DFT results

MACE-MPA-0 (machine-learned potential) gives TiVO4 [P-421m] (-1.5% biaxial strain in the (100) plane) a volume of 10.4 Å³/atom.

PBEsol gives MgO [F-43m] a bulk modulus of 122 GPa. Measurements on MgO (Fm-3m) find a bulk modulus of 162.2 GPa (298 K, isothermal).

PET-OMat-S (machine-learned potential) predicts that RuNiSi2 [P4/mmm] (at 6 GPa) has a lowest optical phonon at the zone centre (negative if imaginary) of 119.1 cm⁻¹.

AM05 predicts that In2Al5 [I4/mmm] has a density of states within about 0.2 eV of the Fermi level of 0.393 states/eV per atom.